First-principles data

low-density a-InGaZnO4 (ρ = 5.53 g/cm³), 24 In atoms, pristine structure from quench run 1 / r2SCAN meta-GGA (remark: not checked against measurements; a learned potential made the glass) / standard deviation over atoms of the initial-state In 1s shift 0.29 eV / lowest initial-state In 1s binding-energy shift (relative to their mean) -0.53 eV / highest initial-state In 1s binding-energy shift (relative to their mean) 0.89 eV